Simulation summary

1. SiOCH, modeled as methylated amorphous SiO2 with 2.8 Si-CH3 and 1.4 OH per nm², reaction [C4H10O3P]* + Ru(PhEt)(Et-chd) → [C4H10O3P]Ru(PhEt)* + Et-chd (Ru(PhEt)(Et-chd) = (1-ethyl-1,4-cyclohexadiene)(ethylbenzene)ruthenium) at a full inhibitor layer of butylphosphonic acid (bound by BuPO3H2 + OH* → PC4H10O3* + H2O; 0.7 per nm²), 1.45 nm² periodic slab, gas held at 10 Pa: transition-state theory on r2SCAN+rVV10 (remark: not checked against measurements; from a constrained structure, not a true saddle; one patch of a glass that a learned potential made; the constraint may raise the top; the products lie above the transition state; the slab may have a lower form; with estimated vibrations) log10 of the net rate per site in s⁻¹, ignoring competing reactions (150 °C) -31.0, log10 of the net rate per site in s⁻¹, ignoring competing reactions (250 °C) -25.1, log10 of the net rate per site in s⁻¹, ignoring competing reactions (350 °C) -21.0
2. Si(100)-2×1 fully covered by H–Si–Si–NH2 dimers with the same orientation along the row, reaction aniline → NHPh* + H* (by N-H scission, opening one of the surface's Si-Si bonds), 1.18 nm² periodic slab, gas held at 10 Pa: transition-state theory on HSE06-D3(BJ)//r2SCAN+rVV10 (remark: r2SCAN+rVV10 missed its lab check on sticking probabilities; the product can fall back, so it assumes a further step that takes 1 s; the saddle covers only part of the step) log10 of the net rate per site in s⁻¹, ignoring competing reactions (150 °C) -7.6, log10 of the net rate per site in s⁻¹, ignoring competing reactions (250 °C) -7.1, log10 of the net rate per site in s⁻¹, ignoring competing reactions (350 °C) -8.0, log10 of the net rate per site in s⁻¹, ignoring competing reactions (450 °C) -8.8
3. clean ruthenium (0001) surface, reaction [C2H3O2]* + TiCl4 → Cl* + [C2H3O2]TiCl3* at a full inhibitor layer of acetic acid (bound by AcOH → C2H3O2* + ½ H2; 7.6 per nm²), 1.57 nm² periodic slab, gas held at 10 Pa: transition-state theory on rev-vdW-DF2//r2SCAN+rVV10 (remark: not checked against measurements; a chelated product may be lower; a product has no bond to the surface, and might desorb; the adsorbed precursor is ionized, so this holds only at about one per cell; with estimated vibrations) log10 of the net rate per site in s⁻¹, ignoring competing reactions (150 °C) -18.5, log10 of the net rate per site in s⁻¹, ignoring competing reactions (250 °C) -15.0, log10 of the net rate per site in s⁻¹, ignoring competing reactions (350 °C) -12.7
4. clean molybdenum (110) surface, reaction [C4H9S]* + TaCl5 → Cl* + [C4H9S]TaCl4* at a full inhibitor layer of butanethiol (bound by BuSH → C4H9S* + ½ H2; 5.9 per nm²), less one molecule per cell,, 1.54 nm² periodic slab, gas held at 10 Pa: transition-state theory on r2SCAN+rVV10 (remark: not checked against measurements; from a constrained structure, not a true saddle; other bonds change too; the adsorbed precursor is ionized, so this holds only at about one per cell; the separated products may be too high; the top may be a constrained point on the way into the layer; with estimated vibrations) log10 of the net rate per site in s⁻¹, ignoring competing reactions (250 °C) -5.4, log10 of the net rate per site in s⁻¹, ignoring competing reactions (400 °C) -4.3, log10 of the net rate per site in s⁻¹, ignoring competing reactions (550 °C) -3.5
5. amorphous Si3N4 with 4.3×10¹⁴ cm⁻² NH2 and 4.3×10¹⁴ cm⁻² NH, reaction N-H* + PH2(tBu) → N-PH(tBu)* + H2 (PH2(tBu) = (tert-butyl)phosphine), 1.16 nm² periodic slab, gas held at 10 Pa: transition-state theory on r2SCAN+rVV10 (remark: this method missed its lab check on sticking probabilities; its edge-sharing tetrahedra may be unusually reactive; one patch of a glass that a learned potential made; the slab has a lower form; with estimated vibrations) log10 of the net rate per site in s⁻¹, ignoring competing reactions (150 °C) -22.5, log10 of the net rate per site in s⁻¹, ignoring competing reactions (250 °C) -18.5, log10 of the net rate per site in s⁻¹, ignoring competing reactions (350 °C) -15.7, log10 of the net rate per site in s⁻¹, ignoring competing reactions (450 °C) -13.7
6. amorphous HfO2 with 6.7 OH per nm², reaction [I]* + Hf(NMe2)4 → NMe2* + [I]Hf(NMe2)3 (Hf(NMe2)4 = tetrakis(dimethylamido)hafnium) at a full inhibitor layer of iodoethane (bound by EtI → C2H5* + I*; 1.7 per nm²), 1.19 nm² cell, gas at 10 Pa: transition-state theory on ωB97M-V//r2SCAN+rVV10 (remark: not checked against measurements; crowded by its periodic images; from a constrained structure, not a true saddle; one patch of a glass that a learned potential made; other bonds change too; the adsorbed product is only the whole precursor, with a bridging ligand; the constraint may raise the top; with estimated vibrations) log10 of the net rate per site in s⁻¹, ignoring competing reactions (150 °C) -2.9, log10 of the net rate per site in s⁻¹, ignoring competing reactions (250 °C) -3.8, log10 of the net rate per site in s⁻¹, ignoring competing reactions (350 °C) -4.5
7. amorphous Al2O3 with 7.2 OH per 100 Å² of surface, reaction O-[C4H12NSi]* + AlMe2(OiPr) → O-AlMe(OiPr)* + [C4H12NSi]Me (AlMe2(OiPr) = isopropoxodimethylaluminium) at a full inhibitor layer of bis(dimethylamino)dimethylsilane (bound by SiMe2(NMe2)2 + H* → SiC4H12N* + C2H7N; 1.8 per nm²), 1.11 nm² periodic slab, gas held at 10 Pa: transition-state theory on HSE06-D3(BJ)//r2SCAN+rVV10 (remark: not checked against measurements; one patch of a glass that a learned potential made; the slab has a lower form; with estimated vibrations) log10 of the net rate per site in s⁻¹, ignoring competing reactions (150 °C) -19.0, log10 of the net rate per site in s⁻¹, ignoring competing reactions (250 °C) -12.9, log10 of the net rate per site in s⁻¹, ignoring competing reactions (350 °C) -10.5
8. amorphous Ta2O5 with 4.7 OH per 100 Å² of surface, reaction Hf(NMe2)4 → HfC8H24N4(H2)* (in which the surface's O-H bond parts, with what it took from the surface in brackets; Hf(NMe2)4 = tetrakis(dimethylamido)hafnium), 1.27 nm² periodic slab, gas held at 10 Pa: transition-state theory on optB88-vdW//r2SCAN+rVV10 (remark: r2SCAN+rVV10 missed its lab check on sticking probabilities; no saddle was found; one patch of a glass that a learned potential made; the product can fall back, so it assumes a further step that takes 1 s; the slab has a lower form) log10 of the net rate per site in s⁻¹, ignoring competing reactions (150 °C) 4.1, log10 of the net rate per site in s⁻¹, ignoring competing reactions (250 °C) 4.1, log10 of the net rate per site in s⁻¹, ignoring competing reactions (350 °C) 3.7, log10 of the net rate per site in s⁻¹, ignoring competing reactions (450 °C) 0.7
9. clean copper (111) surface, reaction SiH2I2 → SiHI2* + H* at a full inhibitor layer of butanethiol (bound by BuSH → C4H9S* + ½ H2; 6.1 per nm²), 1.48 nm² periodic slab, gas held at 10 Pa: transition-state theory on r2SCAN+rVV10 (remark: not checked against measurements; a higher saddle may lie on the way; an unconfirmed saddle; assumes that the H is carried off; other bonds change too; the inhibitors move aside, over an unknown barrier; with estimated vibrations) log10 of the net rate per site in s⁻¹, ignoring competing reactions (250 °C) -18.9, log10 of the net rate per site in s⁻¹, ignoring competing reactions (400 °C) -14.5, log10 of the net rate per site in s⁻¹, ignoring competing reactions (550 °C) -11.6
10. clean (100) surface of TiN, reaction Mo(C6H6)2 → C12H11Mo* + H* (by C-H scission, on the surface's metal atoms), 1.16 nm² periodic slab, gas held at 10 Pa: transition-state theory on optB88-vdW//r2SCAN+rVV10 (remark: r2SCAN+rVV10 missed its lab check on sticking probabilities; a structure isn't fully relaxed) log10 of the net rate per site in s⁻¹, ignoring competing reactions (150 °C) -2.8, log10 of the net rate per site in s⁻¹, ignoring competing reactions (250 °C) -2.3, log10 of the net rate per site in s⁻¹, ignoring competing reactions (350 °C) -1.8, log10 of the net rate per site in s⁻¹, ignoring competing reactions (450 °C) -1.5
11. clean tungsten (110) surface, reaction ethanedithiol → S* + C2H4* + S* + H* + H* (in which further bonds part too; ethanedithiol = 1,2-ethanedithiol), 1.13 nm² periodic slab, gas held at 10 Pa: transition-state theory on r2SCAN+rVV10 (remark: this method missed its lab check on sticking probabilities; other bonds change too; the saddle covers only part of the step; the saddle may be that of another motion; with estimated vibrations) log10 of the net rate per site in s⁻¹, ignoring competing reactions (150 °C) 4.4, log10 of the net rate per site in s⁻¹, ignoring competing reactions (250 °C) 4.4, log10 of the net rate per site in s⁻¹, ignoring competing reactions (350 °C) 4.3, log10 of the net rate per site in s⁻¹, ignoring competing reactions (450 °C) 4.3
12. amorphous TiO2 with 4.1 OH per 100 Å² of surface, reaction [C4H9S]* + Ru(tmm)(CO)3 → [C4H9S]Ru(tmm)(CO)2* + CO (Ru(tmm)(CO)3 = tricarbonyl(trimethylenemethane)ruthenium) at a full inhibitor layer of butanethiol (bound by BuSH + OH* → C4H9S* + H2O; 2.7 per nm²), 1.46 nm² periodic slab, gas held at 10 Pa: transition-state theory on rev-vdW-DF2//r2SCAN+rVV10 (remark: not checked against measurements; from a constrained structure, not a true saddle; one patch of a glass that a learned potential made; with estimated vibrations) log10 of the net rate per site in s⁻¹, ignoring competing reactions (150 °C) -10.9, log10 of the net rate per site in s⁻¹, ignoring competing reactions (250 °C) -9.0, log10 of the net rate per site in s⁻¹, ignoring competing reactions (350 °C) -7.7
13. hydroxylated monoclinic ZrO2(-111), with 4.5 bridging OH per nm², reaction HfCp2Me2 → Hf(C5H5)2Me* + Me* (HfCp2Me2 = bis(cyclopentadienyl)dimethylhafnium), 1.33 nm² cell, gas at 10 Pa: transition-state theory on r2SCAN+rVV10 (remark: this method missed its lab check on sticking probabilities; a lower path may exist; includes a rearrangement of the surface; the product can fall back, so it assumes a further step that takes 1 s; with estimated vibrations) log10 of the net rate per site in s⁻¹, ignoring competing reactions (150 °C) -0.6, log10 of the net rate per site in s⁻¹, ignoring competing reactions (250 °C) -3.4, log10 of the net rate per site in s⁻¹, ignoring competing reactions (350 °C) -5.3, log10 of the net rate per site in s⁻¹, ignoring competing reactions (450 °C) -6.7
14. clean iridium (111) surface, reaction aniline → C6H6N* + H* (by C-H scission), 1.02 nm² periodic slab, gas held at 10 Pa: transition-state theory on r2SCAN+rVV10 (remark: this method missed its lab check on sticking probabilities; assumes that the H is carried off; with estimated vibrations) log10 of the net rate per site in s⁻¹, ignoring competing reactions (150 °C) 0.0, log10 of the net rate per site in s⁻¹, ignoring competing reactions (250 °C) 2.8, log10 of the net rate per site in s⁻¹, ignoring competing reactions (350 °C) 4.2, log10 of the net rate per site in s⁻¹, ignoring competing reactions (450 °C) 4.3
15. clean cobalt (0001) surface, reaction AlMe3 → AlMe2* + Me* (AlMe3 = trimethylaluminium), 0.84 nm² periodic slab, gas held at 10 Pa: transition-state theory on rev-vdW-DF2//r2SCAN+rVV10 (remark: this method missed its lab check on sticking probabilities; a lower, reacted state exists; no saddle was found; the adsorbed molecule has a nearly broken bond; the product can fall back, so it assumes a further step that takes 1 s) log10 of the net rate per site in s⁻¹, ignoring competing reactions (150 °C) 4.5, log10 of the net rate per site in s⁻¹, ignoring competing reactions (250 °C) 2.2, log10 of the net rate per site in s⁻¹, ignoring competing reactions (350 °C) -0.3, log10 of the net rate per site in s⁻¹, ignoring competing reactions (450 °C) -2.1
16. OH-covered Cu2O(100) (5.6 bridging OH per nm²), a model for native Cu oxide, reaction Ru(tmm)(CO)3 → Ru(tmm)(CO)2* + CO (Ru(tmm)(CO)3 = tricarbonyl(trimethylenemethane)ruthenium) at a full inhibitor layer of butanethiol (bound by BuSH + OH* → C4H9S* + H2O; 5.6 per nm²), less one molecule per cell,, 1.43 nm² periodic slab, gas held at 10 Pa: transition-state theory on rev-vdW-DF2//r2SCAN+rVV10 (remark: not checked against measurements; from a constrained structure, not a true saddle; the final products' energy is unknown; with estimated vibrations) log10 of the net rate per site in s⁻¹, ignoring competing reactions (150 °C) -44.9, log10 of the net rate per site in s⁻¹, ignoring competing reactions (250 °C) -36.5, log10 of the net rate per site in s⁻¹, ignoring competing reactions (350 °C) -30.9
17. clean TiSi2(001) with the C54 structure, reaction RuO4 → Ru* + O* + O* + O* + O* (in which further bonds part too), 1.57 nm² periodic slab, gas held at 10 Pa: transition-state theory on r2SCAN+rVV10 (remark: this method missed its lab check on sticking probabilities; a higher saddle may lie on the way; a lower path may exist; includes a rearrangement of the surface; other bonds change too; the adsorbed molecule has a nearly broken bond; the slab has a lower form) log10 of the net rate per site in s⁻¹, ignoring competing reactions (150 °C) 4.3, log10 of the net rate per site in s⁻¹, ignoring competing reactions (250 °C) 4.3, log10 of the net rate per site in s⁻¹, ignoring competing reactions (350 °C) 4.2, log10 of the net rate per site in s⁻¹, ignoring competing reactions (450 °C) 4.2
18. disordered RuO2 on Ru(0001) with an OH density of 3.8 nm⁻² (ruthenium native-oxide model), reaction MoCl5 → MoCl4* + Cl* at a full inhibitor layer of (dimethylamino)trimethylsilane (bound by SiMe3(NMe2) + H* → SiC3H9* + C2H7N; 2.5 per nm²), 1.57 nm² periodic slab, gas held at 10 Pa: transition-state theory on r2SCAN+rVV10 (remark: not checked against measurements; one patch of a glass that a learned potential made; the product can fall back, so it assumes a further step that takes 1 s; the top may be a constrained point on the way into the layer; with estimated vibrations) log10 of the net rate per site in s⁻¹, ignoring competing reactions (250 °C) -9.8, log10 of the net rate per site in s⁻¹, ignoring competing reactions (400 °C) -10.9, log10 of the net rate per site in s⁻¹, ignoring competing reactions (550 °C) -11.5